DFT results

Y2IrO6 (space group P21/c) | r2SCAN | electron density of states mass: 3.6 m_e | effective density of conduction states at 300 K: 1.7e+20 per cm³ | distance to the next conduction band of its spin: 0.17 eV | hole mass: 4.2 m_e | hole density of states mass: 7.4 m_e | effective density of valence states at 300 K: 5e+20 per cm³